Calculated properties

formula	space group	case	functional	remark	result
rhombohedral Fe6LiGe4	R-3m	-	DFT-LDA	doubtful: it includes the strain energy of another functional's geometry	E_form -0.2 eV per atom
trigonal ordered In0.5Ga0.5As	P3m1	(11-20) facet, film 8.4 angstroms in thickness	GGA-PBE	-	electron affinity χ 4.0 eV
orthorhombic Ti2ZrHfO8	Pmm2	neutral Zr self-interstitial, calculated in a cell of 24 atoms	r²SCAN	doubtful	net spin magnetization integrated over the cell 0.125 Bohr magnetons; maximum local spin moment 0.062 Bohr magnetons
cubic AlSc2Mg	Fm-3m	(110) facet, film 9.7 angstroms in thickness	GGA-PBEsol	-	mean distance to the closest neighbouring atom 2.942 Å; distance between the top and bottom atomic planes of the slab 8.167 Å; smallest interatomic separation 2.905 Å